Simulation summary

Task: estimate the r2SCAN meta-GGA result for an O atom (bonded to 1 Ga and 3 Zn; 2.70 Å from the defect) at an O vacancy holding one H (charge +1; as H on metal; the missing O was bonded to 1 Ga and 3 Zn; nearest metals Ga at 1.7 Å, Zn at 2.0 Å, Zn at 2.1 Å, Zn at 2.6 Å and Zn at 3.4 Å) in amorphous oxide with a metal composition of In:Ga:Zn = 1:3:6 (remark: not checked against measurements; a learned potential made the glass; without the cell's charged background, about 0.2 eV higher per unit of positive charge; with the core hole its sign may differ).
Answer: initial-state chemical shift of the O 1s binding energy from its mean in the defect-free film 0.53 eV and initial-state O 1s core-level shift (CLS) from the same atom's binding energy in the pristine structure 0.23 eV

Q: What does r²SCAN+rVV10 give for the etch step (*Ge)SiHCl2 + H(g) → *Ge• + SiH2Cl2(g) (H• breaking the last Si-Ge back bond, from the Si side) on Ge(111) terminated with one H per outermost Ge atom (in-plane supercell area: 1.25 nm2) (remark: this method missed its lab check on barriers; any barrier to the etchant's arrival is left out; its electronic state is in doubt; semilocal DFT tends to lower or remove radicals' barriers; the saddle covers only a later part of the step; the saddle covers only part of the step)?
A: The barrier for the reverse step, starting from the adsorbed products is 0.50 eV.

Q: What does LAK ΔSCF on r²SCAN geometries give for an In atom (with a share of the trapped electrons; neighbours O at 2.10, 2.14 and 2.22 Å; nearest metal In at 2.98 Å; 3.08 Å from the defect) at interstitial H (charge -1; as a hydroxyl; nearest metals In at 2.6 Å, In at 2.6 Å, In at 2.6 Å, Ga at 2.7 Å and Zn at 2.9 Å) in amorphous In-Ga-Zn oxide (In:Ga:Zn = 5:1:6) (remark: not checked against measurements; a learned potential made the glass; it may ionize in a larger cell; metals trap two of the electrons, and in HSE06 such forms are almost never as stable as charge +1; includes a lasting rearrangement of the glass; without the cell's charged background, about 0.2 eV higher per unit of positive charge)?
A: The E_B(In 3d) − ⟨E_B(In 3d, defect-free film)⟩ is -0.68 eV.

Task: estimate the DD-r²SCAN result for Zn_{Hf} in ordered Hf0.5Zr0.5O2 [No. 7] (total spin moment of 0 μB in the 0 charge state and 1 μB in the -1 charge state) (remark: a lower electronic state was found; one charge is never the lowest (negative U); one vibration describes it poorly; the carrier changes its orbital on the way; the host also self-traps holes; such barriers missed their lab check, and real ones can be far lower).
Answer: classical barrier to hole trapping by the defect in charge state -1, from configuration-coordinate curves 0.42 eV and Marcus-theory energy barrier to hole capture, initial charge -1 0.20 eV

Task: estimate the HSE06 on r²SCAN+rVV10 geometries result for holmium-doped tetragonal ZrO2 (space group P42/nmc) with Ho on 12.5% of its cation sites and compensating vacancies on 3.12% of its O sites (relaxed lattice parameters and positions (zero stress), one Zr28Ho4O62 SQS, no configurational averaging) (remark: not checked against measurements; a more distorted form of the stress-free polar phase is lower; 4f levels left out).
Answer: highest occupied level relative to that of the polar Pca2_1 phase, aligned at the anions -0.04 eV and conduction-band offset relative to the polar Pca21 phase (anion-aligned) 0.57 eV

Task: estimate the r²SCAN+rVV10 result for Au(100) slab, initially bare, with H surface coverage of 23.8 atoms per square nanometre (in-plane supercell area: 1.34 nm2) (remark: a rebuilt layer, which a real surface needn't reach; from a provisional projection).
Answer: mean ICOHP of the intact Au–Au back bonds before modification, for surface Au bonded to 1 H of the added atoms -0.65 eV and mean ICOHP of the intact Au–Au back bonds after modification, for surface Au bonded to 1 added H -0.63 eV

Task: estimate the r²SCAN+rVV10 result for a surface Hf atom (bonded to 6 O; 0.9 Å below the adsorbate-free surface's top heavy atom) beside intact adsorbed trisilylamine on clean monoclinic HfO2(001) slab (coverage 0.95 × 10¹⁴ cm⁻²) (remark: the surface is metastable, as it has a lower form; at best metastable, as a reacted form is lower; a bond of the surface opens).
Answer: shortest Hf-O bond distance 2.03 Å and maximum bond distance r_max(Hf–O) 2.22 Å

Task: estimate the rev-vdW-DF2 on r²SCAN+rVV10 geometries result for the reaction Hf-O + HCl → Hf-Cl + H-O of one molecule with one Hf-O bond in a-HfAl2O5 (minimum over the sampled bonds of this type) (remark: the same calculation in r2SCAN+rVV10 missed its lab check on reaction energies; a learned potential made the glass; the search is unsure in glasses with a metal; the attacked bond doesn't fully break).
Answer: E(product) − E(empty glass) − E(free molecule) -0.58 eV

Q: What does r²SCAN+rVV10 give for W_{i} in ordered Mg0.5Zn0.5Se [No. 115] (ordered alloy) (remark: the spin is unsure; a lower state may be missing)?
A: The number of unpaired electrons in the +3 charge state is 3, the number of unpaired electrons in the +2 charge state is 2, the number of unpaired electrons in the +1 charge state is 1, the number of unpaired electrons in the 0 charge state is 0.0, the number of unpaired electrons in the -1 charge state is 1 and the m_loc(W), q = +3, PAW-sphere projection is 2.41 μ_B.

Task: estimate the r²SCAN + T-matrix and Boltzmann transport result for Al_{Zn} in zinc-blende ZnSe [No. 216] (defects of charge +1, ignoring scattering from mobile carriers) (remark: this method missed its lab check on dopants that give free carriers; the defect's scattering is probably a little low).
Answer: n_defect for a 10% reduction in κ_L at 300 K 7.4e+19 per cm³

Q: What does G0W0@ωB97X-D3(BJ)//ωB97X-D3(BJ) give for gaseous SiPh(OMe) (name: methoxo(phenyl)silicon) (remark: not checked against measurements)?
A: The binding energy of occupied level 15, counted from the highest, with levels of like energy grouped is 22.6 eV, the binding energy of occupied level 16, counted from the highest, with levels of like energy grouped is 23.4 eV, the binding energy of occupied level 17, counted from the highest, with levels of like energy grouped is 26.2 eV and the binding energy of occupied level 18, counted from the highest, with levels of like energy grouped is 31.2 eV.

Task: estimate the r²SCAN + harmonic transition-state theory result for Cl migration by the interstitial mechanism in NbN [P-6m2] (at rest Cl takes a site of N and pushes that atom out, in the fastest direction, along [001], under 1 bar of Cl2, as if the solution stayed dilute and no compound formed) (remark: not checked against measurements; the small cell strains the interstitial, raising its energy; the small cell strains the saddle, raising its energy; a lower path may have been missed; reaching this path from the most stable site may cost more).
Answer: log₁₀ of the permeability Φ (atoms m⁻¹ s⁻¹) at 100 °C -141.0, log₁₀ of the permeability Φ (atoms m⁻¹ s⁻¹) at 400 °C -70.3 and log₁₀ of the permeability Φ (atoms m⁻¹ s⁻¹) at 800 °C -37.5